First-principles data

* yttrium iridium aluminum germanide Y2IrAl4Ge2 (#139): DFT (r2SCAN) nearest neighbours (Ir–Al) 2.49 Å, nearest neighbours (Al–Ge) 2.81 Å, nearest neighbours (Y–Ge) 2.97 Å
* Au5GeSb4 (#139): DFT (r2SCAN) nearest neighbours (Au–Ge) 2.70 Å, nearest neighbours (Au–Sb) 2.76 Å
* Ba5Sr2Ag (Pbam): DFT (r2SCAN) nearest neighbours (Ba–Ag) 3.53 Å, nearest neighbours (Sr–Ag) 3.53 Å, nearest neighbours (Ba–Ba) 4.28 Å
* yttrium nickel rhodium arsenide Y2Ni4RhAs3 (#115): DFT (r2SCAN) nearest neighbours (Ni–As) 2.27 Å, nearest neighbours (Ni–Rh) 2.43 Å, nearest neighbours (Y–Ni) 3.01 Å
* calcium cobalt copper arsenide Ca3Co2Cu2As4 (#164): DFT (r2SCAN) nearest neighbours (Cu–As) 2.35 Å, nearest neighbours (Co–As) 2.36 Å, nearest neighbours (Ca–As) 2.96 Å
* YScFe2Ge2C (Cm): DFT (r2SCAN) nearest neighbours (Fe–C) 1.86 Å, nearest neighbours (Fe–Ge) 2.40 Å, nearest neighbours (Sc–C) 2.41 Å, nearest neighbours (Y–C) 2.54 Å
* Ce5ThP6 (C2/m): DFT (r2SCAN) nearest neighbours (Th–P) 2.93 Å, nearest neighbours (Ce–P) 2.96 Å
* Ba2CuZnO4 (P4/mmm): DFT (r2SCAN) nearest neighbours (Zn–O) 1.75 Å, nearest neighbours (Cu–O) 1.94 Å, nearest neighbours (Ba–O) 2.71 Å